Calculated properties

binary-encounter-Bethe (BEB) theory on G0W0 levels//ωB97X-D3(BJ) gives gaseous AsH(NEt2)2 (name: bis(diethylamino)arsine) (remark: this method missed its lab check) a peak electron-impact TICS of 33.6 Å².
binary-encounter-Bethe (BEB) theory on Hartree-Fock orbitals with an ωB97M-V threshold predicts that gaseous Zn(OMe) (name: methoxozinc) (remark: this method missed its lab check) has a peak electron-impact TICS of 7.47 Å².
binary-encounter-Bethe (BEB) theory on G0W0 levels//ωB97X-D3(BJ) predicts that gaseous GaI (name: gallium monoiodide) (remark: this method missed its lab check) has a peak electron-impact TICS of 9.54 Å².
binary-encounter-Bethe (BEB) theory on Hartree-Fock orbitals with an ωB97M-V threshold predicts that gaseous ZnHEt (name: ethylhydridozinc) (remark: this method missed its lab check) has a peak electron-impact TICS of 9.00 Å².
binary-encounter-Bethe (BEB) theory on Hartree-Fock orbitals with an ωB97M-V threshold gives gaseous SiCl(OH) (name: chloro(hydroxo)silicon) (remark: this method missed its lab check) a peak electron-impact TICS of 7.76 Å².
binary-encounter-Bethe (BEB) theory on G0W0 levels//ωB97X-D3(BJ) gives gaseous Hf(NHMe)(NMe2)3 (name: tris(dimethylamido)(methylamido)hafnium) (remark: not checked against measurements) a peak electron-impact TICS of 37.9 Å² and an energy of the electron-impact ionisation cross-section maximum of 72 eV.
binary-encounter-Bethe (BEB) theory on Hartree-Fock orbitals with an ωB97M-V threshold predicts that gaseous Si(O)MeCl (name: chloro(methyl)oxosilicon) (remark: this method missed its lab check) has a peak electron-impact TICS of 9.71 Å².
binary-encounter-Bethe (BEB) theory on G0W0 levels//ωB97X-D3(BJ) predicts that gaseous SiHMe3 (name: trimethylsilane) (remark: this method missed its lab check) has a peak electron-impact TICS of 13.5 Å².
binary-encounter-Bethe (BEB) theory on G0W0 levels//ωB97X-D3(BJ) gives gaseous HfCl4(thf) (name: tetrachloro(tetrahydrofuran)hafnium) (remark: not checked against measurements) a peak electron-impact TICS of 29.9 Å² and an energy of the electron-impact ionisation cross-section maximum of 72 eV.
binary-encounter-Bethe (BEB) theory on Hartree-Fock orbitals with an ωB97M-V threshold gives gaseous SiMe2(OtBu) (name: (tert-butoxo)dimethylsilicon) (remark: this method missed its lab check) a peak electron-impact TICS of 20.8 Å².
binary-encounter-Bethe (BEB) theory on Hartree-Fock orbitals with an ωB97M-V threshold gives gaseous BMe2(OiPr) (name: isopropoxydimethylborane) (remark: this method missed its lab check) a peak electron-impact TICS of 16.7 Å².
binary-encounter-Bethe (BEB) theory on G0W0 levels//ωB97X-D3(BJ) predicts that gaseous HfF4(NH3) (name: amminetetrafluorohafnium) (remark: not checked against measurements) has a peak electron-impact TICS of 11.4 Å² and an energy of the electron-impact ionisation cross-section maximum of 106 eV.
binary-encounter-Bethe (BEB) theory on G0W0 levels//ωB97X-D3(BJ) predicts that gaseous OsO3F (name: fluorotrioxoosmium) (remark: not checked against measurements) has a peak electron-impact TICS of 9.98 Å² and an energy of the electron-impact ionisation cross-section maximum of 100 eV.
binary-encounter-Bethe (BEB) theory on Hartree-Fock orbitals with an ωB97M-V threshold gives gaseous BMe2(CH2tBu) (name: dimethyl(neopentyl)borane) (remark: this method missed its lab check) a peak electron-impact TICS of 21.0 Å².
binary-encounter-Bethe (BEB) theory on G0W0 levels//ωB97X-D3(BJ) gives gaseous Ge(NHMe)4 (name: tetrakis(methylamino)germane) (remark: this method missed its lab check) a peak electron-impact TICS of 26.7 Å².
binary-encounter-Bethe (BEB) theory on G0W0 levels//ωB97X-D3(BJ) predicts that gaseous SiMe3Br (name: bromotrimethylsilane) (remark: this method missed its lab check) has a peak electron-impact TICS of 17.3 Å².
binary-encounter-Bethe (BEB) theory on G0W0 levels//ωB97X-D3(BJ) predicts that gaseous nPrCHO (name: butanal) (remark: this method missed its lab check) has a peak electron-impact TICS of 12.3 Å².